{"formula": "amorphous In-Ga oxide (In:Ga = 1:2)", "case": "In atom (with a share of the trapped electrons; neighbours O at 2.12, 2.17, 2.26 and 2.37 Å; nearest metal In at 2.77 Å; 2.68 Å from the defect) at interstitial H (charge -1; as a hydroxyl; nearest metals Ga at 2.3 Å, Ga at 2.5 Å, In at 2.7 Å, Ga at 2.9 Å and In at 3.1 Å)", "xc": "DFT (r2SCAN)", "remark": "a learned potential made the glass; metals trap two of the electrons, and in HSE06 such forms are almost never as stable as charge +1", "defect-induced increase in the s-electron population of the atom's sphere": 0.12}
{"formula": "SiHF3* → SiF3* + H* on W(110)", "xc": "harmonic transition-state theory on optB88-vdW//rev-vdW-DF2", "remark": "the same calculation in rev-vdW-DF2 missed its lab check on barriers; it probably has a faster way to split; no saddle was found on the path", "log10 of the rate constant of the forward reaction in s⁻¹ at 200 °C": 12.3, "log10 of the rate constant of the forward reaction in s⁻¹ at 300 °C": 12.5, "log10 of the rate constant of the forward reaction in s⁻¹ at 400 °C": 12.7, "lg(k_rev/s⁻¹) at 300 °C, site-normalised, unit coverages": 0.4, "log10 of the reactive sticking coefficient at 300 °C": -0.5}
{"formula": "amorphous InGaZnO_x (In/Ga/Zn molar ratio 1/3/6)", "case": "O atom (bonded to 1 Ga and 2 Zn at 1.80 to 1.90 Å), melt-quench model no. 3, without defects", "xc": "r²SCAN with semicore states", "remark": "such values missed their lab check; a learned potential made the glass", "oxygen-17 quadrupolar coupling C_Q [MHz]": 3.99}
{"formula": "tetragonal polymorph of HfO2 (P42/nmc) with silicon replacing 6.25% of the host cations", "case": "epitaxially strained to the (001) plane of the polar phase at 0% biaxial strain, in its own lowest-energy orientation, single Hf30Si2O64 SQS", "xc": "DFT-LDA", "remark": "not checked against measurements; the tetragonal cell is distorted, and is tetragonal only on average", "average high-frequency dielectric constant ε∞": 5.02}
{"formula": "a-InZnO (In:Zn = 1:3)", "case": "Zn atom (bonded to 4 O at 1.93 to 2.02 Å), melt-quench model no. 3, without defects", "xc": "DFT (r2SCAN)", "remark": "such values missed their lab check; a learned potential made the glass; the sign means little, as η is near 1", "⁶⁷Zn NMR quadrupolar coupling parameter C_Q [MHz]": 14.0, "quadrupolar asymmetry parameter ηQ": 0.93}
{"formula": "hydroxylated monoclinic HfO2(-111), with 2.3 terminal OH and 2.3 bridging OH per nm²", "case": "reaction O-H* + RuCp2 → O-Ru(C5H5)* + CpH (first ligand exchange), 1.31 nm² cell", "xc": "ωB97M-V//r²SCAN+rVV10", "remark": "not checked against measurements; the reference surface relaxed to a lower form", "E_ads before reaction (negative = bound) [eV]": -0.84, "ΔE_rxn from the separated reactants to the separated products [eV]": 2.26, "best-site reaction energy including product desorption, from separated reactants to separated products (best of the sites found) [eV]": 0.84, "energy of reaction from isolated reactants to adsorbed products, before any product desorbs [eV]": 0.81, "energy required to desorb the gaseous product [eV]": 1.45}
{"formula": "the gas-phase dissociative electron attachment e⁻ + SnMe3(NHtBu) → SnMe2(NHtBu) + CH3⁻", "xc": "B2GP-PLYP-D3(BJ)//ωB97X-D3(BJ)", "remark": "not checked against measurements", "thermochemical threshold at 0 K [eV]": 2.83}
{"formula": "gas-phase reaction Zn(C2H5)Br → ZnHBr + C2H4", "xc": "ωB97M-V//PBE0-D3(BJ)", "remark": "not checked against measurements", "reaction enthalpy at 298 K [kJ/mol]": 104.3}
{"formula": "InGaZnO4 in the amorphous phase", "case": "Zn atom (bonded to 4 O; 3.97 Å from the defect) at an O vacancy (charge +2; the missing O was bonded to 2 In and 1 Zn; nearest metals In at 2.2 Å, Ga at 2.4 Å, Zn at 2.7 Å, Ga at 3.0 Å and In at 3.0 Å)", "xc": "HSE06 on r²SCAN geometries", "remark": "such values missed their lab check; a learned potential made the glass", "⁶⁷Zn NMR quadrupolar coupling parameter C_Q [MHz]": 25.9}
{"formula": "reaction AlCl* → Al* + Cl* on Al-terminated θ-CuAl2(001)", "xc": "optB88-vdW//rev-vdW-DF2", "remark": "this method puts whole depositions too far uphill", "surface reaction energy ΔE, each adsorbate in its own cell [eV]": -0.29}
{"formula": "Hf grown pseudomorphically on Mo(100)", "xc": "r²SCAN+rVV10", "remark": "this method missed its lab check on wetting; the slab's magnetism may be an artefact", "wetting energy per atom for monolayer 1 (relative to unstrained bulk metal, negative if wetting is favorable) [eV]": -1.25, "formation energy per atom of monolayer 2 relative to the unstrained bulk metal [eV]": 0.08, "formation energy per atom of monolayer 3 relative to the unstrained bulk metal [eV]": 0.13, "difference in surface energy between the 1 ML-covered and clean substrate, film atoms referenced to the bulk metal [J/m²]": -2.03, "Eb per atom at 1 ML vs. free atoms (positive = bound) [eV]": 7.94, "overlayer-to-subsurface energy difference per atom, E_sub − E_surf, for the first ML capped by one substrate layer [eV]": 1.23}
{"formula": "near-surface diffusion of atomic N into the Ru(10-10) slab", "case": "N coverage 1.4 atoms/nm², from the most stable surface site to the most stable subsurface site up to 2.15 Å deep", "xc": "RPBE + harmonic transition-state theory on rescaled rev-vdW-DF2 geometries and vibrations", "decimal logarithm of the rate constant k in reciprocal seconds at 200 °C": -5.0, "decimal logarithm of the rate constant k in reciprocal seconds at 300 °C": -1.8, "decimal logarithm of the rate constant k in reciprocal seconds at 400 °C": 0.4}
{"formula": "monoclinic gallium sesquioxide", "case": "(Cl_O + Li_Ga) complex, lowest formation energy configuration for each q", "xc": "hybrid DFT (HSE06)", "remark": "not checked against measurements", "defect relaxation volume in charge state -1 at EF = E_VBM [Å^3]": 7.9, "defect relaxation volume in charge state -1 at EF = E_CBM [Å^3]": 0.5, "∂E^f/∂ε_biax, (001) plane, tensile ε > 0, q = -1, EF = VBM [meV/%]": -105, "dE_f/dε (uniaxial stress ∥ [100], tensile ε > 0, q = -1, EF = E_VBM) [meV/%]": -8}
{"formula": "product complex of the gas-phase protolysis Ru(C2H5)Cp(CO)2 + HI → Ru(C2H5)I(CO)2 + CpH", "case": "S = 0", "xc": "PBE0-D3(BJ)//ωB97X-D3(BJ)", "remark": "not checked against measurements", "298 K enthalpy referenced to the isolated reactants [kJ/mol]": 0.4}
{"formula": "titanium-doped Hf0.5Zr0.5O2 in the polar Pca2_1 phase, Ti on 6.25% of cation sites", "case": "coherently strained (001) film, +2% biaxial, disorder represented by one Hf15Zr15Ti2O64 quasirandom cell, single ferroelectric domain, 1-axis long, 3-axis parallel to the fluorite-referenced polarization", "xc": "r²SCAN+rVV10", "clamped-ion e33 [C/m2]": 0.59, "internal-strain term of e33 [C/m2]": -2.85, "clamped-ion elastic stiffness C33 [GPa]": 423}
{"formula": "a free-standing (111) film of 5 cation layers cut from polar orthorhombic (Pca21) ZrO2", "case": "polar axis c, with 2 H2O taken up on each face and 1 × (H⁺ taken off on the positive face and H⁺ added on the negative face) per 46 Å² cell", "xc": "r²SCAN+rVV10", "remark": "not checked against measurements; sensitive to the arrangement of H; the k-mesh can miss a band edge", "depth of the bulk conduction band minimum below the vacuum level of the positive polar face [eV]": 1.72, "χ (bulk CBM, P⁻ surface) [eV]": 2.19}